{"formula": "trigonal In3Pt2", "sg": "P3m1", "case": "neutral point defect V_Pt, Pt-rich", "xc": "r2SCAN", "E_f [eV]": 0.17}
{"formula": "monoclinic Ac3SbAsN", "sg": "P21/c", "xc": "HSE06", "calculated bandgap energy [eV]": 0.76}
{"formula": "monoclinic NiV2O10P2", "sg": "P21/c", "xc": "r2SCAN+U", "total magnetic moment per atom [Bohr magnetons per atom]": 0.00}
{"formula": "monoclinic ZnCd2MgGe4N8", "sg": "Pc", "case": "(010) face", "xc": "HSE06, as a correction to r2SCAN+rVV10", "HSE06 ionization potential [eV]": 6.34, "E_vac − EC (HSE06) [eV]": 3.25}
{"formula": "tetragonal Co2ZrSi2", "sg": "P4/nmm", "xc": "r2SCAN", "modulus of rigidity (G) [GPa]": 92, "Young's modulus [GPa]": 240}
{"formula": "rhombohedral YLa3TlNa3Se8", "sg": "R-3m", "xc": "r2SCAN", "bulk modulus K [GPa]": 38}
{"formula": "Zr3ON3", "sg": "I-43m", "xc": "r2SCAN", "calculated bandgap energy [eV]": 0.00}
{"formula": "tetragonal In4PtCs2", "sg": "I4/mmm", "xc": "r2SCAN+rVV10", "crystal density [g cm⁻³]": 5.18, "ΔE vs. competing phases [meV per atom]": 190, "cohesive energy of the solid [eV atom⁻¹]": 2.82, "DOS at EF [per eV per atom]": 0.54}
{"formula": "tetragonal BeCu2SiTe4", "sg": "I-4", "xc": "HSEsol", "formation energy [eV atom⁻¹]": -0.28}
{"formula": "rhombohedral Co4Si3B", "sg": "R3", "xc": "r2SCAN", "remark": "the magnetic order is undecided", "total magnetic moment per atom [Bohr magnetons per atom]": 0.00}
{"formula": "Ti6Ru7Be", "sg": "R-3", "case": "(4-3-11) surface", "xc": "r2SCAN", "surface energy [J/m2]": 2.98}
{"formula": "rhombohedral In3MgAs3Te", "sg": "R3m", "case": "(11-26) face", "xc": "r2SCAN+rVV10", "surface energy [J/m2]": 0.74}
{"formula": "monoclinic Ca5Ba3Na2B6N12", "sg": "P2/m", "xc": "r2SCAN", "cell volume per atom [Å3/atom]": 14.7}
{"formula": "RbTmHfSe4", "sg": "P-1", "xc": "r2SCAN+rVV10", "cell volume per atom [Å3/atom]": 31.3}
{"formula": "Ag2Ta3S6", "sg": "P63/mmc", "xc": "r2SCAN", "crystal density [g cm⁻³]": 7.43, "ΔE vs. competing phases [meV per atom]": 14, "cohesive energy of the solid [eV atom⁻¹]": 5.29, "DOS at EF [per eV per atom]": 0.27}
{"formula": "tetragonal GaZn4Rb3F12", "sg": "I4mm", "xc": "r2SCAN+rVV10", "energy gain upon hole self-trapping [eV]": 2.21, "self-trapped hole level depth [eV]": 4.12}